Task: estimate the HISS result for the (0 0 1) facet of CoAsTe (space group No. 198) (14.8 Å thick layer).
Answer: theoretical direct band gap 1.391 eV

Q: What does HSE06 give for Y$_{5}$S$_{7}$ (space group No. 12)?
A: The DOS within ~0.4 eV of E$_{F}$ is 0.123 states/eV per atom.

Q: What does PBEsol give for the (11-20) surface of AgAlSe2 (space group R-3m) (7.4 Å film)?
A: The theoretical energy band gap is 1.86 eV.
Experimentally, bulk AgAlSe2 (chalcopyrite, I-42d) has a band gap of 2.55 eV.

Q: What does HSE06 give for the point defect As$_{Se}$ (next to 4 Cd) in BeCd$_{4}$Se$_{5}$ (space group No. 82) (substitution level 1/15)?
A: The theoretical largest energy gap near the Fermi level is 0.992 eV, the theoretical energy gap between occupied and unoccupied states is 0.380 eV, the cell spin magnetic moment is 1 μB and the largest single-site spin moment (m$_{max}$) is 0.395 μB.

Task: estimate the rSCAN result for the (1 1 0) facet of CsBaIrH$_{6}$ (space group No. 216) (11.7 Å thick layer).
Answer: electron affinity χ 1.24 eV

Q: What does r2SCAN give for the point defect Ni$_{Cu}$ in Fe$_{3}$Rh$_{4}$Cu (space group No. 123) (substitution level 1/4)?
A: The DOS within ~0.4 eV of E$_{F}$ is 0.467 states/eV per atom, the spin polarization P close to the Fermi level is -45.05 %, the cell spin magnetic moment is 56.52 μB and the largest single-site spin moment (m$_{max}$) is 3.478 μB.

Task: estimate the PBEsol result for the point defect Cu$_{Mg}$ in bridgmanite (MgSiO$_{3}$) (space group No. 62) (substitution level 1/8).
Answer: theoretical largest energy gap near the Fermi level 4.274 eV and theoretical energy gap between occupied and unoccupied states 0.150 eV
Experiment gives undoped MgSiO3 (enstatite, Pbca) a band gap of 8.8 eV (300 K, normal-incidence specular reflectance).

Q: What does LDA give for Na$_{2}$CdBr$_{3}$Cl (space group No. 38)?
A: The average volume per atom is 26.0 Å³/atom.

Q: What does HSE06 give for V4Pd3 (space group P6/mmm)?
A: The average volume per atom is 14.2 Å³/atom.

Task: estimate the r²SCAN+D3(BJ) result for the point defect Cu$_{Sb}^{0}$ in Cs$_{4}$RbCuSb$_{2}$ (space group No. 166) (supercell size: 32 atoms, reference: pure elements).
Answer: energy of formation 4.18 eV

Q: What does r²SCAN+D3(BJ) give for Cs$_{4}$RuO$_{4}$ (space group No. 87) (remark: not the ground state)?
A: The net magnetization is 0.22 μ_B/atom.

Task: estimate the HSE12s result for C substituting for B in PdNi2B (space group Cmcm) (1 in 6) (remark: doubtful: it relaxed to a cell whose proportions differ from the given one's by over 8%).
Answer: DOS within ~0.4 eV of E$_{F}$ 0.322 states/eV per atom

Task: estimate the optB86b-vdW result for a neutral Al vacancy (site 3 of 3) in NbRu5NiAl5 (space group I-4m2) (24-atom cell, from the pure elements) (remark: doubtful: it includes the strain energy of another functional's geometry).
Answer: energy of formation 4.01 eV

Q: What does optPBE-vdW give for the (1 1 0) facet of V$_{5}$Sb$_{4}$ (space group No. 87) (20.7 Å thick layer)?
A: The theoretical energy band gap is 0.00 eV.

Task: estimate the EAM (force field) result for the (0 1 0) facet of Pd$_{3}$Au$_{4}$ (space group No. 71) (5.9 Å thick layer).
Answer: E$_{surf}$ 1.27 J m-2

Q: What does PBEsol give for the (110) surface of ZrAgZn2 (space group Fm-3m) (9.0 Å film)?
A: The WF is 4.36 eV.